Simulation summary

When AlBe$_{2}$CuTe$_{4}$ (I$\bar{4}$2m) is calculated with DD-RSH-CAM with spin-orbit coupling, the theoretical DD-RSH-CAM E$_{g}$(min. direct) − E$_{g}$(fundamental) is 0.11 eV. When BNbO$_{6}$Te (P3) is calculated with DD-RSH-CAM with spin-orbit coupling, the theoretical DD-RSH-CAM E$_{g}$(min. direct) − E$_{g}$(fundamental) is 0.19 eV. We ran DD-RSH-CAM with spin-orbit coupling on Zn2TeSe (R3m) and found that its theoretical DD-RSH-CAM E$_{g}$(min. direct) − E$_{g}$(fundamental) is 0.00 eV. When Cs$_{4}$SSe$_{3}$Te$_{2}$ (P1) is calculated with DD-RSH-CAM with spin-orbit coupling, the theoretical DD-RSH-CAM E$_{g}$(min. direct) − E$_{g}$(fundamental) is 0.03 eV.